| compound | space group | system | theory | result | experimental value |
|---|---|---|---|---|---|
| YTaO₄ | P-4m2, No. 115 | under 10 GPa | GW (G0W0 from PBE) | calculated bandgap energy 3.63 eV | YTaO4 (phase not stated) at ambient pressure: optical gap 5.0 eV (luminescence excitation spectrum) |
| ZnSiPBi | R3m, No. 160 | under 1 GPa | PBE | a 4.030 Å; length of lattice vector c 21.03 Å; density 5.614 g/cm^3; nearest-neighbor distance averaged over all atoms 2.442 Å; shortest center-to-vertex distance in the P coordination polyhedron 2.335 Å; d_max from P to its first coordination shell 2.421 Å | - |
| MnFeCoNi | P2/m, No. 10 | biaxial ε∥ = -0.75%, (001) plane | PBE | d_max from Mn to its first coordination shell 2.503 Å; out-of-plane strain ε⊥ for the (001) orientation 0.096 % | - |
| BaZn₂PAs | P3m1, No. 156 | - | PBEsol | lowest ω_opt(Γ) (< 0 if imaginary) 67.70 cm^-1 | - |
| InGaAl₃As₅ | R3m, No. 160 | biaxial ε∥ = +1.5%, (0001) plane | GFN1-xTB (tight binding) | average volume per atom 23.3 Å^3/atom | - |
| ordered Sb₂Se₀.₅Te₂.₅ | P1, No. 1 | under biaxial strain of +1% in the (010) plane, other dimensions fixed | SevenNet-0+D3(BJ) (machine-learned potential) | energy relative to the unstrained structure 1.700 meV per atom; average in-plane stress (tensile positive) 0.839 GPa | - |
| TiTaAlC | P-6m2 | - | MACE-MPA-0 (machine-learned potential) | average volume per atom 14.1 Å^3/atom | - |
| ordered RuGe₀.₅Si₀.₅ | P2₁, No. 4 | under uniaxial strain of +1.5% in the [010] direction, other dimensions fixed | PBE | energy relative to the unstrained structure 2.479 meV per atom; uniaxial tensile stress (negative in compression) 3.699 GPa | - |
| WMo2N3 | Cmc21 | -0.75% biaxial strain in the (001) plane | PBEsol | density of states N(E) averaged over approximately EF ± 0.4 eV 0.453 states/eV per atom; energy relative to the unstrained structure 2.709 meV per atom; average in-plane stress (tensile positive) -5.560 GPa | - |
| HfTaB₂ | P4/mmm, No. 123 | same cell size and shape as HfTaC₂ | r2SCAN | bulk modulus 315 GPa | - |
| AlBN2 | R3m | +1% biaxial strain in the (0001) plane | PBEsol | calculated min. direct gap 3.850 eV | - |
| Rb4TiPtBr12 | P-3m1 | - | PBEsol | a 7.262 Å; length of lattice vector c 12.65 Å; density 4.436 g/cm^3; nearest-neighbor distance averaged over all atoms 2.725 Å | - |